Cd4OS3 (No. 31), -1.5% uniaxial strain along [100] by SevenNet-l3i5 (machine-learned potential) => cell volume per atom 23.4 Å³/atom
CaCu3Si2 (No. 191) by SevenNet-0 (machine-learned potential) => cell volume per atom 15.5 Å³/atom
YbI2 (No. 58) by r²SCAN => cell volume per atom 40.3 Å³/atom
NiPtPdCu (No. 216) by GGA-PBEsol => cell volume per atom 12.9 Å³/atom